compound & space group & theory & remark & magnetization M [μB/atom] \\
\hline
Rb3ScV2O8 (rubidium scandium vanadium oxide) & P-3m1, trigonal & r²SCAN & - & 0.0 \\
BeGeP2 & I-42d & HSE06+D3 & - & 0.0 \\
SrTaN2 (strontium tantalum nitride) & R-3m, rhombohedral & r²SCAN & - & 0.0 \\
Bi2Al4O9 (bismuth aluminum oxide) & Pbam, orthorhombic & r2SCAN0 & - & 0.0 \\
Sc2Pd3Si2 (scandium palladium silicide) & Pbam, orthorhombic & r²SCAN & - & 0.0 \\
Au2InGa2 & P63/mmc & r²SCAN & - & 0.0 \\
ordered In0.875Ga0.125Sb & F-43m, cubic & r2SCAN+rVV10 & - & 0.0 \\
intermetallic Mg2Ni2Sn & Immm, orthorhombic & r2SCAN+rVV10 & - & 0.0 \\
Pd2Se3 & Pmmn & r²SCAN & - & 0.0 \\
TlSn2Te3 & Immm & r2SCAN+rVV10 & - & 0.0 \\
cubic perovskite BaNbO3 & - & r2SCAN+rVV10 & - & 0.0 \\
La4Bi2O (lanthanum bismuth oxide) & I4/mmm, tetragonal & r²SCAN & - & 0.0 \\
InSbTe3 & P2_1/m, monoclinic & r2SCAN+rVV10 & - & 0.0 \\
AgIn2SbTe2 & I-4m2, tetragonal & r²SCAN & - & 0.0 \\
Sc3AgO (scandium silver oxide) & I4/mcm, tetragonal & r²SCAN & - & 0.0 \\
intermetallic TbZnSn2 & P4/nmm, tetragonal & r²SCAN & 4f moments left out & 0.0 \\
Gd3YO6 (gadolinium yttrium oxide) & Ia-3, cubic & r²SCAN & - & 0.0 \\
V2AlB6 (vanadium aluminum boride) & P6/mmm, hexagonal & PBEsol & - & 0.0 \\
KVO2(TeO4)·H2O & P2_1/c, monoclinic & HSE06 & - & 0.0 \\
intermetallic TmCu4Ag & F-43m, cubic & r²SCAN & 4f moments left out & 0.0 \\
CaTa4O11 (calcium tantalum oxide) & P6_322, hexagonal & r2SCAN+rVV10 & - & 0.0 \\
intermetallic ScZr2In & P4/mmm, tetragonal & r2SCAN+rVV10 & - & 0.0 \\
Fe2(SeO4)3 & P2_1/c, monoclinic & r2SCAN+U & - & 0.0 \\
intermetallic La3RuIn & P6_3/mmc, hexagonal & r²SCAN & - & 0.0 \\